Calculated properties

When NaCdF3 in R3c is calculated with PET-MAD-S 1.6 (machine-learned potential), the VRH shear modulus G is 20.77 GPa, the Hill Young's modulus E$_{H}$ is 55.48 GPa, the elastic stiffness coefficient c$_{11}$ is 88.00 GPa, the elastic stiffness coefficient c$_{12}$ is 49.91 GPa, the elastic stiffness coefficient c$_{13}$ is 42.43 GPa and the elastic stiffness coefficient c$_{33}$ is 67.51 GPa.
We ran M06-SX on monoclinic Ag$_{2}$GeS$_{3}$SeSr in P2$_{1}$ and found that its calculated band gap is 1.52 eV.